Computed values

β-Si3N4(10-10) (NH2: 4.5 nm⁻², NH: 4.5 nm⁻²), band of the Si-N stretch of NH bonded to Hf and Si (one mode per cell) at the reacting site after the step N-H* + Hf(NMe2)4 → N-Hf(NMe2)3* + HNMe2, lateral cell size 1.3 nm² | r²SCAN+rVV10 (remark: such values missed their lab check in r2SCAN+rVV10; the product may have lower forms) | band position (harmonic approximation): 900 cm^-1
4H-SiC [P63mc], Be on Si's site, 4H polytype, charge -2, C3v symmetry, local vibrational mode: the highest of 3, mostly of atoms other than the defect's Be, in a phonon gap | r2SCAN (remark: its lab check passed, but had no case like this) | harmonic wavenumber ν̃: 700 cm^-1
bare GaN(10-10) surface with no adsorbates, band of the antisymmetric C-H stretch of CH3 bonded to N (the highest in wavenumber of 3 such; 2 modes per cell) at the reacting site after the step Hf(NMe2)4 → Hf(NMe2)3* + NMe2*, lateral cell size 1.0 nm² | PBEsol (remark: the product may have lower forms) | intensity-weighted band center in the harmonic approximation: 3034 cm^-1
adsorbate-free Ru(0001), band of the antisymmetric N-C stretch of CH3 bonded to N (mixed with the rock of CH3 bonded to N; one mode per cell) at the reacting site after the step SiMe3* → SiMe2* + Me* (earlier: SiMe3(NMe2) dissociates at its bond to NMe2), lateral cell size 1.0 nm² | PBEsol (remark: such values missed their lab check in r2SCAN+rVV10; the product may have lower forms) | band position (harmonic approximation): 1132 cm^-1
α-cristobalite SiO2(101) slab bearing 4.9 single silanols (≡Si-OH) per square nanometer of surface, band of the O-H stretch of weakly hydrogen-bonded OH bonded to Si (the lower in wavenumber of 2 such; one mode per cell) at the reacting site after the step O-SiMe3* + ZnEt2 → O-ZnEt* + SiMe3Et (earlier: SiMe3(NMe2) binds at O-H and loses NMe2 as HNMe2), lateral cell size 1.6 nm² | PBEsol (remark: such values missed their lab check in r2SCAN+rVV10; the product may have lower forms) | band position (harmonic approximation): 3496 cm^-1
zinc-blende GaAs [F-43m], C on As's site next to a vacancy of As, charge 0, C1 symmetry, local vibrational mode: the highest of 3, mainly a stretch of Ga-C | PBEsol at r²SCAN's lattice | harmonic mode frequency ω (64-site supercell, Brillouin zone sampled at one point): 615 cm^-1
cuprite copper(I) oxide, O-site Cl adjacent to O-site N, charge 0, Cs symmetry, local vibrational mode: the highest of 2 found about its light atoms | HSE06 at r²SCAN's lattice (remark: its lab check passed, but had no case like this; the structure may be metastable in r2SCAN) | harmonic wavenumber ν̃: 732 cm^-1
zinc-blende ZnSe [F-43m], interstitial H, charge -1, C2v symmetry, local vibrational mode: the highest of 3, an asymmetric Zn-H-Zn stretch | RPBE at r²SCAN's lattice (remark: the structure may be metastable in r2SCAN) | harmonic mode frequency ω (64-site supercell, Brillouin zone sampled at one point): 1259 cm^-1
a-InGaZnO4 (6.9 OH/nm²), band of the rock of CH3 bonded to Si (the 3rd highest in wavenumber of 3 such; one mode per cell) at the reacting site after the step O-H* + SiMe3(NMe2) → O-SiMe3* + HNMe2, lateral cell size 1.2 nm² | r²SCAN+rVV10 (remark: such values missed their lab check in r2SCAN+rVV10; one small patch, and a learned potential made the glass; the product may have lower forms) | band position (harmonic approximation): 657 cm^-1 | harmonic wavenumber with deuterium substituted for hydrogen: 494 cm^-1
hydroxylated α-Al2O3(0001) surface with 15.3 bridging OH groups per nm², band of the Al-O stretch of OH bonded to two Al and Mo (mixed with the bend of OH bonded to two Al and Mo; antisymmetric Mo-O stretch of O bonded to two Al and Mo; one mode per cell) at the reacting site before the step O-H* + (O)2MoF4* → (O)3MoF3* + HF (earlier: MoF6 binds at O-H and loses F as HF, then the grafted group loses F as HF to another O-H), lateral cell size 1.4 nm² | r²SCAN+rVV10 (remark: such values missed their lab check in r2SCAN+rVV10; less sure, as it couples to atoms that were held) | band position (harmonic approximation): 697 cm^-1
hydrogen-terminated silicon (100)-(2×1) with one hydrogen atom at each end of every dimer, band of the bend of SiH bonded to three Si (6 modes per cell) at the reacting site before the step Si-H* + Hf(NEt2)4 → Si-Hf(NEt2)3* + HNEt2, lateral cell size 1.2 nm² | r²SCAN+rVV10 | intensity-weighted band center in the harmonic approximation: 622 cm^-1 | harmonic wavenumber with deuterium substituted for hydrogen: 460 cm^-1
bixbyite yttria, O-site N adjacent to O-site N, charge +2, C2 symmetry, local vibrational mode: the only one, mainly a stretch of N-N | PBEsol at r²SCAN's lattice (remark: its lab check passed, but had no case like this) | harmonic wavenumber ν̃: 1429 cm^-1
(-111) facet of monoclinic HfO2 hydroxylated to 2.3 terminal and 2.3 bridging OH sites per nm², band of the bend of OH bonded to two Hf (the lower in wavenumber of 2 such; one mode per cell) at the reacting site before the step O-H* + GaEt3 → O-GaEt2* + C2H6, lateral cell size 1.3 nm² | r²SCAN+rVV10 (remark: such values missed their lab check in r2SCAN+rVV10) | band position (harmonic approximation): 943 cm^-1 | harmonic wavenumber with deuterium substituted for hydrogen: 686 cm^-1
zinc-blende SiGe, F interstitial adjacent to an O interstitial, an ordered alloy, charge +1, Cs symmetry, local vibrational mode: the 3rd highest of 5, mainly a stretch of Ge-O | PBEsol at r²SCAN's lattice | harmonic mode frequency ω (64-site supercell, Brillouin zone sampled at one point): 550 cm^-1
bare AlN(10-10) surface with no adsorbates, band of the C-H stretch of CH3 bonded to N (the highest in wavenumber of 6 such; one mode per cell) at the reacting site after the step Hf(NMe2)4 → Hf(NMe2)3* + NMe2*, lateral cell size 0.9 nm² | HSE06-D3(BJ) (remark: the product may have lower forms) | band position (harmonic approximation): 3240 cm^-1
α-quartz germania [P3_121], Ge-site Si adjacent to Ge-site Si, charge 0, C1 symmetry, local vibrational mode: the 7th highest of 16, shared by the defect's Si and Si, in a phonon gap | r2SCAN (remark: its lab check passed, but had no case like this) | harmonic wavenumber ν̃: 750 cm^-1 | harmonic vibrational wavenumber with ³⁰Si substituted for ²⁸Si at both Si atoms of the defect: 734 cm^-1 | harmonic wavenumber after ¹⁶O → ¹⁸O isotopic substitution of one oxygen atom 1.62 Å from the defect's silicon: 744 cm^-1